{"formula": "monoclinic ZrO2", "case": "H-C pair (H_i–C_O), charge 0, spin 1/2, on the O site with 3 Zr at a mean 2.09 Å, about C1 symmetry, nucleus: Zr with 6 O at 2.04 to 2.29 Å and 1 C at 2.33 Å, 2.33 Å from the atom with the most spin", "xc": "DD-PBE0 on HSE06 geometries", "remark": "this charge is never the stable one", "CQ(⁹¹Zr) [MHz]": -23.5, "spin-up minus spin-down electron count in the atom's Voronoi cell [electrons]": 0.046}